Calculated properties

DD-PBE0 on HSE06 geometries predicts that the complex formed by a vacant Ga site and a Mn-on-Ga substitution (Va_Ga–Mn_Ga) in alpha-GaN (charge 0, spin 5/2, about Cs symmetry) (remark: may be spin-contaminated) has a total spin population on the Ga atoms of 0.09 electrons, a total spin population on the Mn atoms of 3.05 electrons and a total spin population on the N atoms of 1.86 electrons.